Crystal	Space group	System	Method	Longest center-to-vertex distance in the C coordination polyhedron [Å]	Strain averaged over the two transverse directions [%]
Si2CSn	Fmm2	uniaxial [001] strain of -1%	r2SCAN	1.916	0.238